At the LC-ωPBE-D3(BJ)/SMD//B3LYP-D4 level, the aqueous oxidation of the Ge-Ge bond of GeH2(OH)-GeH3 (a cluster model of germanium) by H2O2 (3 further explicit waters, etchant at 1 mol/L, multistep oxidation) (remark: this method missed its lab check; the change with temperature is unreliable; ωB97M-V's barriers for Ge and SiGe are far above those from measured etch rates) shows a log10 of the Eyring rate per bond in s⁻¹ (80 °C, 1 mol/L of etchant) of -13.9.

According to ωB97M-V/C-PCM//B3LYP-D4, the aqueous oxidation of the Si-Si bond of Si(SiH3)(NH2)(OH)-SiH3 (a cluster model of silicon with nitrogen) by HO2⁻ (3 further explicit waters, etchant at 1 mol/L, multistep oxidation) (remark: this method missed its lab check; the change with temperature is unreliable) has a log10 of the Eyring rate per bond in s⁻¹ (80 °C, 1 mol/L of etchant) of 8.6.

According to DLPNO-CCSD(T)/CBS//B3LYP-D4 plus ωB97M-V/SMD solvation, aqueous-phase oxidation of the silicon–hydrogen bond in SiH3-H by peroxyacetic acid (+3 explicit H2O, 1 M etchant, 1-step oxidation) (remark: this method missed its lab check; the change with temperature is unreliable) has a log10 of the Eyring rate per bond in s⁻¹ (80 °C, 1 mol/L of etchant) of -8.4.

At the ωB97M-V/C-PCM//B3LYP-D4 level, HF2⁻-mediated Si–N bond scission in the SiCN model cluster Si(CH2SiH3)(OH)2-NHSiH3 in water (1 M etchant, 3 more waters treated explicitly, associative channel) (remark: this method missed its lab check; the change with temperature is unreliable; ωB97M-V's Si-N barriers are far below those from measured etch rates) shows a log10 of the Eyring rate per bond in s⁻¹ (80 °C, 1 mol/L of etchant) of -0.2.

At the r²SCAN-D4/SMD//B3LYP-D4 level, the aqueous cleavage of the Y-O bond of YCl2(H2O)-OY(OH)2(H2O) (a cluster model of Y2O3) by H3PO4 (3 further explicit waters, etchant at 1 mol/L, a path on which the metal first binds the new group) (remark: this method missed its lab check; the change with temperature is unreliable; the metal has fewer neighbors than in many solids, so may react far more easily than its film; the metal may hold too few waters; ωB97M-V's barriers on metals are below measured ones; forms with a further bridge, which can be much lower, were left out) shows a log10 of the Eyring rate per bond in s⁻¹ (80 °C, 1 mol/L of etchant) of 6.4 and a log10 of the Eyring rate per bond in s⁻¹ (160 °C, 1 mol/L of etchant) of 7.6.

According to PBE0-D3(BJ)/SMD//B3LYP-D4, HCl-induced Sn–O bond scission in Sn(OH)3-OSi(OH)3 (a cluster representing tin silicate) in water (via initial addition of the incoming ligand to the metal, 1 M etchant as a preformed complex, 3 added explicit waters) (remark: this method missed its lab check; the change with temperature is unreliable; the metal has fewer neighbors than in many solids, so may react far more easily than its film; the metal may hold too few waters; ωB97M-V's barriers on metals are below measured ones; forms with a further bridge, which can be much lower, were left out) has a log10 of the Eyring rate per bond in s⁻¹ (80 °C, 1 mol/L of preassociated etchant) of 6.1.

According to LC-ωPBE-D3(BJ)/SMD//B3LYP-D4, HF2⁻-mediated Ge–O bond scission in the GeO2 model cluster Ge(OH)F2-OGe(OH)3 in water (1 M etchant, 3 more waters treated explicitly, associative channel) (remark: this method missed its lab check; the change with temperature is unreliable) has a log10 of the Eyring rate per bond in s⁻¹ (80 °C, 1 mol/L of etchant) of 7.2.

According to LC-ωPBE-D3(BJ)/SMD//B3LYP-D4, the aqueous cleavage of the Si-C bond of Si(OH)3-CH2SiH3 (a cluster model of SiC or SiCO) by OH⁻ with N(CH3)4⁺ (3 further explicit waters, etchant at 1 mol/L, its parts already together, associative path) (remark: this method missed its lab check; the change with temperature is unreliable) has a log10 of the Eyring rate per bond in s⁻¹ (80 °C, 1 mol/L of preassociated etchant) of -4.5.

According to ωB97M-V/C-PCM//B3LYP-D4, the aqueous cleavage of the Si-N bond of SiF3-NHSi(OH)3 (a cluster model of silicon nitride) by HF with H3O⁺ (3 further explicit waters, etchant at 1 mol/L, its parts already together, associative path) (remark: this method missed its lab check; the change with temperature is unreliable; ωB97M-V's Si-N barriers are far below those from measured etch rates) has a log10 of the Eyring rate per bond in s⁻¹ (80 °C, 1 mol/L of preassociated etchant) of 4.4.

According to PBE0-D3(BJ)/SMD//B3LYP-D4, Ge-N cleavage by aqueous HF2⁻ etchant on surface-oxidized Ge nitride (surface cluster model Ge(OH)3-NH2) (1 M etchant, 3 more waters treated explicitly, associative channel) (remark: this method missed its lab check; the change with temperature is unreliable) has a log10 of the Eyring rate per bond in s⁻¹ (80 °C, 1 mol/L of etchant) of 7.3.

At the LC-ωPBE-D3(BJ)/SMD//B3LYP-D4 level, Sn–O bond cleavage in Sn(OH)3-OSn(OH)3 (a cluster model of SnO2) by aqueous NH2OH attacking through its O atom (explicit solvation by 3 further H2O, 1 mol dm⁻³ etchant, mechanism in which the metal first coordinates the new ligand) (remark: this method missed its lab check; the change with temperature is unreliable; the metal has fewer neighbors than in many solids, so may react far more easily than its film; the metal may hold too few waters; ωB97M-V's barriers on metals are below measured ones; forms with a further bridge, which can be much lower, were left out) shows a log10 of the Eyring rate per bond in s⁻¹ (80 °C, 1 mol/L of etchant) of 5.3.

At the PBE0-D3(BJ)/SMD//B3LYP-D4 level, Sn-O bond breaking (Sn-oxo resist model cluster: Sn(CH3)(OH)2-OSn(OH)2CH3, reagent: H3PO4, solvent: water) (explicit solvation by 3 further H2O, 1 mol dm⁻³ etchant, mechanism in which the metal first coordinates the new ligand) (remark: this method missed its lab check; the change with temperature is unreliable; the metal has fewer neighbors than in many solids, so may react far more easily than its film; the metal may hold too few waters; ωB97M-V's barriers on metals are below measured ones; forms with a further bridge, which can be much lower, were left out) shows a log10 of the Eyring rate per bond in s⁻¹ (80 °C, 1 mol/L of etchant) of 8.9 and a log10 of the Eyring rate per bond in s⁻¹ (160 °C, 1 mol/L of etchant) of 9.3.